Simulation summary

ScPtBi (F-43m) was studied in r2SCAN (remark: without scattering by electrons), where its κ$_L$ along a at 300 K (BTE, r2SCAN) equals 12.02 W m-1 K-1, its b-axis κ$_l$ at T = 300 K obtained by solving the BTE with the r²SCAN functional equals 12.02 W m-1 K-1, its r2SCAN BTE lattice thermal conductivity along c at 300 K equals 12.02 W m-1 K-1, its lattice contribution to the thermal conductivity at 300 K (directional average, single isotope per element, r2SCAN + BTE) equals 12.06 W m-1 K-1 and its r2SCAN Boltzmann-transport lattice thermal conductivity κ$_l$ along the best-conducting direction at 300 K equals 12.02 W m-1 K-1. Within r2SCAN, lanthanum stannate (Fd$\bar{3}$m, No. 227) is found to have a κ$_L$ along a at 300 K (BTE, r2SCAN) of 7.33 W m-1 K-1, a b-axis κ$_l$ at T = 300 K obtained by solving the BTE with the r²SCAN functional of 7.33 W m-1 K-1, a r2SCAN BTE lattice thermal conductivity along c at 300 K of 7.33 W m-1 K-1, a phonon mean free path at 50% cumulative lattice thermal conductivity at 300 K (BTE, r2SCAN) of 129.5 nm, a lattice contribution to the thermal conductivity at 300 K (directional average, single isotope per element, r2SCAN + BTE) of 7.37 W m-1 K-1 and a proportion of heat-carrying phonon scattering due to four-phonon interactions in an r2SCAN BTE calculation at 300 K of 6.2 %. Within r2SCAN, Ca$_4$HfN$_4$ (P$\bar{1}$, No. 2) is found to have a κ$_L$ along a at 300 K (BTE, r2SCAN) of 7.24 W m-1 K-1, a b-axis κ$_l$ at T = 300 K obtained by solving the BTE with the r²SCAN functional of 6.97 W m-1 K-1, a r2SCAN BTE lattice thermal conductivity along c at 300 K of 6.04 W m-1 K-1, a phonon mean free path at 50% cumulative lattice thermal conductivity at 300 K (BTE, r2SCAN) of 58.0 nm, a lattice contribution to the thermal conductivity at 300 K (directional average, single isotope per element, r2SCAN + BTE) of 6.89 W m-1 K-1 and a proportion of heat-carrying phonon scattering due to four-phonon interactions in an r2SCAN BTE calculation at 300 K of 2.8 %. Within r2SCAN, CuZn$_2$AlSe$_4$ (I$\bar{4}$2m, No. 121) is found to have a κ$_L$ along a at 300 K (BTE, r2SCAN) of 8.21 W m-1 K-1, a b-axis κ$_l$ at T = 300 K obtained by solving the BTE with the r²SCAN functional of 8.21 W m-1 K-1, a r2SCAN BTE lattice thermal conductivity along c at 300 K of 8.60 W m-1 K-1, a phonon mean free path at 50% cumulative lattice thermal conductivity at 300 K (BTE, r2SCAN) of 155.5 nm, a lattice contribution to the thermal conductivity at 300 K (directional average, single isotope per element, r2SCAN + BTE) of 8.49 W m-1 K-1 and a proportion of heat-carrying phonon scattering due to four-phonon interactions in an r2SCAN BTE calculation at 300 K of 14.4 %.